First-principles data

Within vdW-DF, Ge2Ga2Te5 [Cm] is found to have a formation enthalpy of -0.14 eV/atom.
A two-dimensional (2D) nanosheet of AlPN2 (+1.6% in-plane biaxial strain) was studied in DFT-LDA, where its effective mass of electrons equals 0.29 m_e.